DFT results

[r²SCAN+rVV10] rhombohedral NiBO3 (space group R-3c): calculated density = 4.78 g/cm³, cohesion energy = 5.78 eV per atom
[r²SCAN+U] rhombohedral VTl3NaCl6 (space group R-3m): calculated density = 4.50 g/cm³, energy relative to competing phases = 47 meV/atom
[r2SCAN meta-GGA] monoclinic NiNa2N (space group P2/c): calculated density = 3.27 g/cm³, energy relative to competing phases = 97 meV/atom, cohesion energy = 2.98 eV per atom
[DFT (PBE)] TiTa2GaC2 (space group P63/mmc), no spin: calculated density = 10.72 g/cm³, cohesion energy = 7.33 eV per atom, electronic density of states at the Fermi level N(E_F) = 0.32 per eV per atom